GGA-PBE run on Cd1 Mg1 O3 Zn1 (space group Imm2), uniaxial strain ε = +1.5% along [100] (remark: doubtful) finished: mean electronic dielectric constant ε∞ = 5.040, long-wavelength index of refraction (isotropic average) = 2.245